With DFT-PBEsol, we obtain for Ba3SrNi2Sb2O12 (P-4m2) a density of states within about 0.4 eV of the Fermi energy of 0.332 states/eV per atom.